PBEsol predicts that a neutral S vacancy (site 2 of 6) in Cd5HgS6 (space group P3m1) (36-atom cell) has a mean outward shift of the defect site's first shell of neighbours of -0.417 Å and a largest shift of a host atom of 0.684 Å.
LDA predicts that a (100) slab of theta-Al2O3 (17.0 Å slab) has an electron affinity of 2.63 eV. Experimentally, Al2O3 (phase not stated) has an electron affinity of 1.35 eV.
r2SCAN predicts that Sn substituting for In in MgIn2S4 (space group I41/amd) (1 in 8) (remark: doubtful: it includes the strain energy of another functional's geometry) has a substitution energy of 1.28 eV.
PBEsol gives C_N (site 4 of 6) in monoclinic AlGa2N3 (space group #8) (x_C = 16.7%) a lattice constant a of 16.73 Å, a lattice constant b of 3.119 Å, a lattice constant c of 5.194 Å, a mean distance from the doped site to its 4 nearest neighbours of 1.999 Å and a change in volume per atom of 2.041 %.